First-principles data

DFT (r2SCAN) predicts that InBa₂Sb₃Te (space group #8) has an enthalpy of formation of -0.93 eV per atom.